Simulation summary

Task: estimate the r2SCAN meta-GGA result for monoclinic strontium nickel carbide (Sr4Ni3C5) in C2/m, monoclinic.
Answer: elastic constant C44 29.8 GPa, elastic constant C55 64.7 GPa, elastic constant C66 14.5 GPa, elastic constant C15 -5.2 GPa, elastic constant C25 1.0 GPa and elastic constant C35 -13.8 GPa

Task: estimate the r2SCAN meta-GGA result for tetragonal intermetallic Ta5Nb4Pd in P4/mmm, tetragonal.
Answer: elastic constant C11 276 GPa, elastic constant C12 160 GPa, elastic constant C13 152 GPa, elastic constant C33 271 GPa, elastic constant C44 44.8 GPa and elastic constant C66 55.3 GPa

Q: What does r2SCAN meta-GGA give for monoclinic B4BaF2O6 in P2_1/c, monoclinic?
A: The elastic constant C46 is 1.9 GPa.

Q: What does r2SCAN+rVV10 give for tetragonal rubidium cadmium chloride (Rb3Cd2Cl7) in I4/mmm, tetragonal?
A: The elastic constant C11 is 56.4 GPa, the elastic constant C12 is 13.6 GPa, the elastic constant C13 is 16.8 GPa, the elastic constant C33 is 50.6 GPa, the elastic constant C44 is 6.6 GPa and the elastic constant C66 is 10.3 GPa.

Q: What does r2SCAN meta-GGA give for orthorhombic chromium rhodium phosphide (CrRhP) in Pnma, orthorhombic?
A: The elastic constant C44 is 92.5 GPa, the elastic constant C55 is 94.9 GPa and the elastic constant C66 is 105 GPa.

Task: estimate the r2SCAN meta-GGA result for triclinic potassium gadolinium molybdenum oxide (KGdMo2O8) in P-1, triclinic.
Answer: elastic constant C45 -7.5 GPa, elastic constant C46 -2.2 GPa and elastic constant C56 3.7 GPa

Task: estimate the r2SCAN+U result for monoclinic strontium titanium fluoride (SrTiF5) in C2/c, monoclinic (remark: elastically unstable).
Answer: elastic constant C46 -0.9 GPa

Task: estimate the r2SCAN meta-GGA result for orthorhombic calcium ruthenium boride (CaRuB4) in Cmmm, orthorhombic.
Answer: elastic constant C11 463 GPa, elastic constant C12 74.3 GPa, elastic constant C13 86.9 GPa, elastic constant C22 444 GPa, elastic constant C23 89.8 GPa and elastic constant C33 401 GPa